First-principles data

| Formula | System | Method | Remark | Result |
|---|---|---|---|---|
| amorphous In-Ga-Zn-O (In:Ga:Zn = 1:2:1) | O atom (bonded to 2 In and 1 Ga; 3.65 Å from the defect) at an O vacancy (charge 0; the missing O was bonded to 1 In and 2 Ga; nearest metals Ga at 1.6 Å, In at 1.9 Å, Ga at 2.4 Å, Zn at 2.8 Å and In at 3.6 Å) | HSE06 on r2SCAN geometries | such values missed their lab check; a learned potential made the glass | ¹⁷O quadrupole coupling C_Q (eQV_zz/h) 5.78 MHz |
| amorphous GaZnO_x (Ga/Zn = 1/1) | O atom (bonded to 2 Ga and 1 Zn; 2.89 Å from the defect) at an O vacancy (charge +2; the missing O was bonded to 2 Ga and 1 Zn; nearest metals Ga at 2.7 Å, Ga at 3.2 Å, Ga at 3.3 Å, Zn at 3.4 Å and Ga at 3.5 Å) | HSE06 on r2SCAN geometries | such values missed their lab check; a learned potential made the glass; includes a lasting rearrangement of the glass | ¹⁷O quadrupole coupling C_Q (eQV_zz/h) 5.26 MHz |
| gas-phase reaction Rh(C5H4CH3)(C6H8) + CH₃SH → Rh(CH₃S)(C6H8) + C5H5CH3 | MeCpH: 1-methylcyclopentadiene, chd: 1,3-cyclohexadiene | ωB97X-D3(BJ) | - | length of the reacting Rh–C bond in the first reactant 2.20 Å; Mayer bond order of the reacting Rh-C bond in the first reactant 1.85; Hirshfeld atomic charge on rhodium in reactant 1 0.33 e; H–S interatomic distance for the bond undergoing reaction in the second reactant 1.34 Å; MBO of the reacting H–S bond in reactant 2 0.98 |
| W(110)/w-AlN(0001)/W(110) capacitor in short circuit | 8 cation planes thick, bcc W strained to fit the film, abrupt single-domain model, polarized from bottom to top, with one N vacancy in the outermost layer at the top interface, one per 42 Å², neutral cell, planes counted from the interface that the polarization points away from | r2SCAN+rVV10 | not checked against measurements | ΔE_band relative to E_F at cation plane no. 7 (defective − defect-free) -0.27 eV; ΔE_band relative to E_F at cation plane no. 8 (defective − defect-free) -0.31 eV |